Computed values

| Crystal | Symmetry | System | Functional | Remark | Bulk modulus B [GPa] | observed |
|---|---|---|---|---|---|---|
| Ag2ScInS4 | P2221 | 2 + 2 superlattice | PET-MAD-S 1.6 (machine-learned potential) | - | 54 | - |
| MnFe3Co3Pt | Pmm2 | 1 + 1 superlattice | MACE-MPA-0 (machine-learned potential) | - | 174 | - |
| Ta5VPdAu | Pm | 2 + 2 superlattice | PET-OMat-S (machine-learned potential) | - | 185 | - |
| CuAgP2N4 | I-4 | 1 + 1 superlattice | PET-OMat-S+D3(BJ) (machine-learned potential) | - | 191 | - |
| CdTiGa2 | P4/mmm | - | DFT-r2SCAN | - | 103 | - |
| BaCo3Pb2 | P6/mmm | - | DFT-PBEsol | - | 90 | - |
| LiHg2InSe2S2 | C2 | 1 + 1 superlattice | MACE-MPA-0 (machine-learned potential) | - | 36 | - |
| HfBi2 | P4/nmm | - | DFT-PBEsol | - | 81 | - |
| Ta4Al3Si3 | P2/m | 1 + 1 superlattice | PET-OMat-S (machine-learned potential) | - | 154 | - |
| ordered Al0.5Ga0.5N | P3m1 | 1 + 1 superlattice | PET-MAD-S 1.6 (machine-learned potential) | - | 195 | - |
| Eu2Li2Te2HF | P21/m | 2 + 2 superlattice | DFT-r2SCAN | - | 40 | - |
| IrGe | P63/mmc | - | DFT-PBEsol | - | 210 | - |
| Zr2CuAsP | P3m1 | 2 + 2 superlattice | DFT-PBEsol | - | 142 | - |
| CaCuAuSn2 | P2/c | 2 + 2 superlattice | DFT-PBEsol | - | 70 | - |
| CaPt2BiSb | P21/m | - | PET-MAD-S 1.6 (machine-learned potential) | - | 82 | - |
| wurtzite indium monophosphide | P63mc | - | DFT-HSE06 | - | 67 | InP (zincblende, F-43m): bulk modulus = 71.1 GPa (300 K, derived from measured elastic constants, ultrasonic wave velocity) |
| MnRh5 | Cmmm | - | MACE-MPA-0 (machine-learned potential) | - | 236 | - |
| Nb6InSn | P-4m2 | 2 + 2 superlattice | SevenNet-l3i5 (machine-learned potential) | - | 157 | - |
| HfSnPb | Amm2 | 1 + 1 superlattice | PET-MAD-S 1.6 (machine-learned potential) | - | 79 | - |
| Ir3PtCo2 | P3m1 | - | PET-OMat-S (machine-learned potential) | - | 261 | - |
| PdTeSe | P3m1 | 1 + 1 superlattice | HSE06+D3(BJ) | - | 89 | - |
| AlB2 | P6/mmm | - | DFT-r2SCAN | - | 193 | bulk modulus = 170 GPa |
| MnGaB | C2/m | - | DFT-PBEsol | - | 202 | - |
| InCrFBrCl | Pmmm | 1 + 1 superlattice | CHGNet 0.3.0 (machine-learned potential) | doubtful: it relaxed to a cell whose proportions differ from the given one's by over 8% | 28 | - |